rev-vdW-DF2 run on Ta(N(CH3)2)2 adsorbed on Al-terminated Al3Ta(110) precovered with 17.2 Al per nm², surface cell area 1.4 nm² finished: shortest bond from adsorbate Ta to surface Al = 2.73 Å, shortest bond from adsorbate N to surface Al = 2.00 Å, longest Ta-N bond length within the adsorbate = 2.23 Å, longest C-N bond length within the adsorbate = 1.49 Å, Ta-C bond length within the adsorbate = 2.78 Å